DFT results

Q: What does HSE06 on r2SCAN geometries give for an O atom (bonded to 3 In and 1 Ga at 2.00 to 2.22 Å) in amorphous In-Ga-O with In:Ga = 2:1 (sample 5, generated by quenching, no defect introduced) (remark: such values missed their lab check; a learned potential made the glass)?
A: The ¹⁷O quadrupolar coupling constant C_Q is -2.13 MHz.

Task: estimate the LAK on r2SCAN geometries result for an O atom (bonded to 3 Ga; 3.31 Å from the defect) at an O vacancy holding one H (charge -1; as H on metal; the missing O was bonded to 1 In, 1 Ga and 1 Zn; nearest metals Ga at 1.5 Å, In at 1.8 Å, Zn at 2.3 Å, In at 3.4 Å and Ga at 3.6 Å) in amorphous oxide with a metal composition of In:Ga:Zn = 1:4:1 (remark: such values missed their lab check; a learned potential made the glass; metals trap two of the electrons, and in HSE06 such forms are almost never as stable as charge +1).
Answer: ¹⁷O quadrupolar coupling constant C_Q 4.12 MHz

Q: What does HSE06 on r2SCAN geometries give for an O atom (bonded to 2 In and 2 Zn; 3.09 Å from the defect) at an O vacancy holding two H (charge 0; as two H on metals; the missing O was bonded to 1 In and 2 Zn; nearest metals Zn at 2.0 Å, In at 2.1 Å, Zn at 2.3 Å, In at 3.4 Å and In at 3.4 Å) in amorphous In-Zn-O with In:Zn = 2:1 (remark: such values missed their lab check; a learned potential made the glass; the sign means little, as η is near 1)?
A: The ¹⁷O quadrupolar coupling constant C_Q is 1.47 MHz.

Task: estimate the LAK on r2SCAN geometries result for an O atom (bonded to 1 In and 2 Ga; 3.93 Å from the defect) at interstitial H (charge +1; as a hydroxyl; nearest metals Ga at 2.2 Å, Ga at 2.5 Å, In at 2.6 Å, Ga at 2.8 Å and Ga at 3.0 Å) in amorphous In-Ga-O with In:Ga = 1:5 (remark: such values missed their lab check; a learned potential made the glass).
Answer: ¹⁷O quadrupolar coupling constant C_Q 4.96 MHz

Q: What does LAK on r2SCAN geometries give for an O atom (bonded to 3 In and 1 Ga; 3.74 Å from the defect) at interstitial H (charge +1; as a hydroxyl; nearest metals Ga at 2.3 Å, In at 2.7 Å, Ga at 3.1 Å, In at 3.3 Å and Ga at 3.3 Å) in amorphous In-Ga-O with In:Ga = 1:2 (remark: such values missed their lab check; a learned potential made the glass)?
A: The ¹⁷O quadrupolar coupling constant C_Q is 1.89 MHz.